Calculated properties

Cs2RhCl2F4 (I4/mmm) by DFT-r2SCAN => electron effective mass 49.00 mₑ
La5Sr3Li3O12 (Pm) by DFT-r2SCAN => electron effective mass 1.10 mₑ